Simulation summary

Formula & System & Method & Remark & Result \\
\hline
CH$_3$CH(CH$_3$)O_ads on cobalt (0001) & - & rev-vdW-DF2 & - & Bader net charge Q$_{ads}$ -0.54 e; work function change upon adsorption at one adsorbate per 0.85 nm² -0.86 eV; harmonic ν$_{max}$ of the adsorbate 3014 cm⁻¹ \\
Al/Ru-terminated RuAl(110) with adsorbed CH$_3$NH & - & rev-vdW-DF2 & - & Bader net charge Q$_{ads}$ -0.34 e; work function change upon adsorption at one adsorbate per 1.01 nm² -0.52 eV; harmonic ν$_{max}$ of the adsorbate 3334 cm⁻¹ \\
SiCl$_4$ on Si-precovered (5.9 nm⁻²), Si-terminated Mo$_3$Si(110) & in-plane cell area 1.35 nm² & rev-vdW-DF2 & - & Bader net charge Q$_{ads}$ -0.04 e; adsorption-induced work function change -0.06 eV; harmonic ν$_{max}$ of the adsorbate 593 cm⁻¹ \\
CH2CCH2 adsorbed on Si-terminated IrSi(011) (axes b < a < c) precovered with 15.3 Si per nm² & 1.57 nm² cell & rev-vdW-DF2 & the surface itself rearranges; the layer is metastable & Bader net charge Q$_{ads}$ -2.39 e; adsorption-induced work function change -0.32 eV; harmonic ν$_{max}$ of the adsorbate 2953 cm⁻¹ \\
acetylacetone (enol) adsorbed on Cu(100), with half a layer of Cl in fourfold hollows (c(2×2)) & associative (non-dissociative) adsorption at 0.99 nm⁻² & r2SCAN+rVV10 & - & sum of the net atomic Bader charges over the adsorbate 0.00 e; work function change upon adsorption 0.04 eV \\
C-precovered Ir(111) (3.9 C per nm²) with adsorbed CH$_2$C & in-plane cell area 1.03 nm² & rev-vdW-DF2 & the search may have missed a lower arrangement of the layer & Bader net charge Q$_{ads}$ -0.27 e; adsorption-induced work function change -0.39 eV; harmonic ν$_{max}$ of the adsorbate 3098 cm⁻¹ \\
Co(iPr-amd)2 adsorbed on Co/Si-terminated CoSi(100) precovered with 3.8 I per nm² & 1.56 nm² cell, iPr-amd: N,N'-diisopropylacetamidinate & rev-vdW-DF2 & the search may have missed a lower arrangement of the layer & Bader net charge Q$_{ads}$ 0.39 e; adsorption-induced work function change -1.08 eV; harmonic ν$_{max}$ of the adsorbate 3085 cm⁻¹ \\
HfH(NH2)Cp adsorbed on Hf/N-terminated HfN(100) & - & rev-vdW-DF2 & - & Bader net charge Q$_{ads}$ -0.33 e; work function change upon adsorption at one adsorbate per 1.03 nm² -0.08 eV; harmonic ν$_{max}$ of the adsorbate 3414 cm⁻¹ \\
cyclo-CH$_2$CH$_2$CH$_2$CHCHCH adsorbed on Rh(100) & - & rev-vdW-DF2 & - & Bader net charge Q$_{ads}$ -0.03 e; work function change upon adsorption at one adsorbate per 1.16 nm² -0.96 eV; harmonic ν$_{max}$ of the adsorbate 3022 cm⁻¹ \\
NO adsorbed on Mo(110) already carrying 3.6 PF$_3$ adsorbates per square nanometre & in-plane cell area 1.12 nm² & rev-vdW-DF2 & - & Bader net charge Q$_{ads}$ -1.38 e; adsorption-induced work function change 0.26 eV; harmonic ν$_{max}$ of the adsorbate 641 cm⁻¹ \\
adsorbed I atom on the Si-terminated (10$\bar{1}$2) surface of NbSi$_2$ carrying 15.6 preadsorbed Si per nm² & in-plane cell area 1.53 nm² & rev-vdW-DF2 & the surface itself rearranges; the layer rearranges into a lower form than its reference; an adsorbed state may be short-lived; the layer has a lower arrangement that the search missed; the layer is metastable & Bader net charge Q$_{ads}$ -0.46 e; adsorption-induced work function change 0.02 eV; harmonic ν$_{max}$ of the adsorbate 133 cm⁻¹ \\
CH$_3$CCHCCH$_2$ adsorbed on Al/Cu-terminated θ-CuAl$_2$(101) & - & rev-vdW-DF2 & - & Bader net charge Q$_{ads}$ -1.96 e; work function change upon adsorption at one adsorbate per 1.41 nm² -0.31 eV; harmonic ν$_{max}$ of the adsorbate 3010 cm⁻¹ \\
SiI2OCH(CH2N(CH3)2)(CH3) adsorbed on Ni/Si-terminated NiSi(111) precovered with 10.4 O per nm² & in-plane cell area 1.54 nm² & rev-vdW-DF2 & the surface itself rearranges; the layer rearranges into a lower form than its reference; an adsorbed state may be short-lived; may include a further rebuilding of the surface & Bader net charge Q$_{ads}$ -0.06 e; adsorption-induced work function change -0.92 eV; harmonic ν$_{max}$ of the adsorbate 3095 cm⁻¹ \\
pyridine adsorbed on a free monolayer of MoSe2 & associative (non-dissociative) adsorption at 0.66 nm⁻² & r2SCAN+rVV10 & - & sum of the net atomic Bader charges over the adsorbate 0.01 e; adsorption-induced vacuum level shift -0.13 eV \\
Cu(vtms) adsorbed on Al/Cu-terminated η2-CuAl(001) (axes b < c < a) & vtms: vinyltrimethylsilane, SiC5H12 & rev-vdW-DF2 & - & Bader net charge Q$_{ads}$ -1.39 e; work function change upon adsorption at one adsorbate per 1.23 nm² -0.15 eV; harmonic ν$_{max}$ of the adsorbate 3010 cm⁻¹ \\
CH$_2$CHCH$_2$* on Si-precovered Ni-terminated δ-Ni$_2$Si(100) (cell axes ordered b < a < c, 11.5 Si per nm²) & in-plane cell area 1.05 nm² & rev-vdW-DF2 & the surface itself rearranges & Bader net charge Q$_{ads}$ -1.71 e; adsorption-induced work function change -0.34 eV; harmonic ν$_{max}$ of the adsorbate 2954 cm⁻¹ \\
InMe3 adsorbed on α-cristobalite SiO2(101) with 4.9 NH2 per nm² & coverage 0.61 per nm², intact & r2SCAN+rVV10 & the surface is metastable, as it has a lower form & sum of the net atomic Bader charges over the adsorbate -0.09 e; adsorption-induced vacuum level shift 0.80 eV \\
SiMe2(NMe2)2 adsorbed on bare hexagonal La2O3(0001) & associative (non-dissociative) adsorption at 0.83 nm⁻² & r2SCAN+rVV10 & - & sum of the net atomic Bader charges over the adsorbate 0.06 e; adsorption-induced vacuum level shift 0.14 eV \\
Al(C$_2$H$_5$)$_3$ adsorbate on the RhAl(110) slab with mixed Al–Rh termination and a pre-existing adlayer of 3.0 CH$_2$CHCH$_2$ units per nm² & in-plane cell area 1.01 nm² & rev-vdW-DF2 & it may split as it lands & Bader net charge Q$_{ads}$ -0.16 e; adsorption-induced work function change 0.61 eV; harmonic ν$_{max}$ of the adsorbate 3004 cm⁻¹ \\
SiCl$_3$ adsorbed on Si-terminated NiSi$_2$(111) precovered with 15.6 Ni per nm² & in-plane cell area 1.15 nm² & rev-vdW-DF2 & - & Bader net charge Q$_{ads}$ -0.25 e; adsorption-induced work function change 0.29 eV; harmonic ν$_{max}$ of the adsorbate 518 cm⁻¹ \\
AlCl3 adsorbed on Al-terminated γ-TiAl(110) precovered with 17.5 F per nm² & 1.37 nm² cell & rev-vdW-DF2 & the surface itself rearranges; an adsorbed state may be short-lived; the layer has a lower arrangement that the search missed; the search may have missed a lower arrangement of the layer; may include a further rebuilding of the surface & Bader net charge Q$_{ads}$ 0.06 e; adsorption-induced work function change 0.33 eV; harmonic ν$_{max}$ of the adsorbate 598 cm⁻¹ \\
F-precovered Ru(0001) (11.8 F per nm²) with adsorbed NH$_3$ & in-plane cell area 1.02 nm² & rev-vdW-DF2 & - & Bader net charge Q$_{ads}$ 0.31 e; adsorption-induced work function change -0.41 eV; harmonic ν$_{max}$ of the adsorbate 3395 cm⁻¹ \\
SiH$_3$SiHSiH$_3$/HfSi(210) (Si termination, lattice parameters b < c < a) & - & rev-vdW-DF2 & - & Bader net charge Q$_{ads}$ -0.93 e; work function change upon adsorption at one adsorbate per 1.07 nm² -0.03 eV; harmonic ν$_{max}$ of the adsorbate 2164 cm⁻¹ \\
O3 adsorbed on fluorinated monoclinic ZrO2(001), with 7.5 bridging F per nm² & coverage 0.93 per nm², intact & r2SCAN+rVV10 & - & sum of the net atomic Bader charges over the adsorbate -0.06 e; adsorption-induced vacuum level shift -0.36 eV \\
Al(CH3)2 adsorbed on Al/Co-terminated CoAl(110) precovered with 14.3 Al per nm² & 0.91 nm² cell & rev-vdW-DF2 & an adsorbed state may be short-lived & Bader net charge Q$_{ads}$ 0.12 e; adsorption-induced work function change 0.17 eV; harmonic ν$_{max}$ of the adsorbate 3005 cm⁻¹ \\
HCOOH adsorbed on F-terminated Si(100)-(2×1) with one F per dimer atom & associative (non-dissociative) adsorption at 0.85 nm⁻² & r2SCAN+rVV10 & at best metastable, as a reacted form is lower in r2SCAN+rVV10 & sum of the net atomic Bader charges over the adsorbate 0.02 e; adsorption-induced vacuum level shift -0.40 eV \\
CoCp2 adsorbed on fluorinated rutile SnO2(110), with 4.7 terminal F and 4.7 bridging F per nm² & coverage 0.78 per nm², intact & r2SCAN+rVV10 & a self-trapped state could be lower; the gap nearly closes, so it's sensitive to the cell and method & sum of the net atomic Bader charges over the adsorbate 0.97 e; adsorption-induced vacuum level shift -3.81 eV; size of the Hirshfeld-partitioned spin moment on the adsorbed species 0.00 Bohr magnetons \\
MoF6 adsorbed on GaN(0001), with OH on three in four of the top Ga atoms and H2O on the rest & coverage 0.95 per nm², intact & r2SCAN+rVV10 & partly dissociated, with a bond stretched by over 18%; the slab has an unscreened polarization field; the surface is metastable, as it has a lower form; at best metastable, as a reacted form is lower in r2SCAN+rVV10; a bond of the surface opens & sum of the net atomic Bader charges over the adsorbate -0.73 e; adsorption-induced vacuum level shift 0.90 eV \\
N adatom on clean Ag(111) & areal density of adsorbates: 0.87 nm⁻² & r2SCAN+rVV10 & - & sum of the net atomic Bader charges over the adsorbate -0.83 e; work function change upon adsorption 0.29 eV; size of the Hirshfeld-partitioned spin moment on the adsorbed species 0.00 Bohr magnetons \\
single F atom bound to the Si-terminated tetragonal WSi$_2$(112) slab already carrying 4.8 Cl adatoms per nm² & in-plane cell area 1.24 nm² & rev-vdW-DF2 & the surface itself rearranges; the layer rearranges into a higher form than its reference, and a lower one may exist & Bader net charge Q$_{ads}$ -0.84 e; adsorption-induced work function change -0.07 eV; harmonic ν$_{max}$ of the adsorbate 661 cm⁻¹ \\
SiH$_2$I adsorbate on RuSi(110) in the CsCl structure, terminated by both Ru and Si, carrying 7.2 preadsorbed Cl per nm² & in-plane cell area 0.97 nm² & rev-vdW-DF2 & the surface itself rearranges; the layer rearranges into a higher form than its reference, and a lower one may exist & Bader net charge Q$_{ads}$ 0.19 e; adsorption-induced work function change -0.04 eV; harmonic ν$_{max}$ of the adsorbate 2166 cm⁻¹ \\
RuCp2 adsorbed on Ge(100)-(2×1), with one SH and one H on each dimer, and every SH on the same side of the row & associative (non-dissociative) adsorption at 0.78 nm⁻² & r2SCAN+rVV10 & - & sum of the net atomic Bader charges over the adsorbate 0.04 e; adsorption-induced vacuum level shift -0.42 eV \\